When a LiBeAs(001) slab [#129] (film 12.1 angstroms in thickness) is calculated with PBEsol+D3(BJ), the electron affinity (EA) is 2.07 eV.

When the (110) surface of zinc-blende InP [F-43m] (8.4 Å film) is calculated with RPBE+D3(BJ), the electron affinity (EA) is 3.99 eV. Measurements on it find an electron affinity of 4.38 eV (single crystal, (110) face, photoelectric threshold minus gap).

We ran PBE+D3 on a GaAl2Sb3(11-20) slab [#156] (film 4.4 angstroms in thickness) and found that its electron affinity (EA) is 3.72 eV.

We ran SCAN on a ScAlN2(110) slab [#123] (film 4.3 angstroms in thickness) and found that its electron affinity (EA) is 2.31 eV.